Calculations on the reaction Bi (adatom) + Si (top layer) → Bi (top layer) + Si (adatom) (incorporation of an adatom) on clean Si(001)-2x1 with its in-plane lattice constant changed by +3.0% (2.51 nm² cell) with RPBE//r2SCAN+rVV10 (remark: not checked against measurements; a bare dimer is flat rather than buckled in some state; its electronic state is in doubt; on this stretched face a flat dimer may be lower) yield an E_inc (negative = favorable) of 0.03 eV.